[DFT-LDA] (110) PtNiAl2 surface [No. 225], slab thickness = 10.5 Å: density of states within about 0.2 eV of the Fermi level = 0.462 states/eV per atom
[r²SCAN+D3(BJ)] (110) ZrRhCuIn surface [No. 216], slab thickness = 11.3 Å: density of states within about 0.2 eV of the Fermi level = 0.610 states/eV per atom